| Compound | Space group | Case | Theory | Remark | Total spin moment m_s of the cell [μB] | Highest spin magnetic moment among all atomic sites [μB] |
|---|---|---|---|---|---|---|
| corundum-type diindium trioxide | - | Cu_In, 1 in 12 | DFT (r2SCAN) | - | 2 | 0.998 |
| RhPt2ZnO6 | Cmmm | Cu substituting for Pt, 1 in 6 | DFT (PBEsol) | doubtful: the k-mesh, or the interpolation on it, may be too coarse | 0.498 | 0.384 |
| CdAl2Te4 | No. 111 | Ge_Al, 1 in 8 | DFT-LDA | doubtful | 0.489 | 0.093 |
| ZnMn3O7 | No. 148 | Li_Zn, 1 in 4 | DFT (r2SCAN) | not the ground state | 35 | 2.638 |